Computed values

Au3 cluster on Ir(111) (unreacted with the surface) was studied in DFT (PBEsol) (remark: the same calculation in r2SCAN+rVV10 missed its lab check), where its energy of the heaped or upright form less the flat-lying form equals 0.65 eV. Within rev-vdW-DF2, a 3-atom Cu cluster on hydroxylated monoclinic HfO2(-111), with 2.3 terminal OH and 2.3 bridging OH per nm² (unreacted with the surface) (remark: the same calculation in r2SCAN+rVV10 missed its lab check) is found to have an energy of the heaped or upright form less the flat-lying form of 0.24 eV. a 5-atom Pt cluster on W(110) (unreacted with the surface) was studied in DFT (PBEsol) (remark: the same calculation in r2SCAN+rVV10 missed its lab check), where its energy of the heaped or upright form less the flat-lying form equals 2.32 eV. a supported Ti_3 cluster on bare MgO(100) (unreacted with the surface) was studied in rev-vdW-DF2 (remark: the same calculation in r2SCAN+rVV10 missed its lab check), where its energy of the heaped or upright form less the flat-lying form equals 0.86 eV.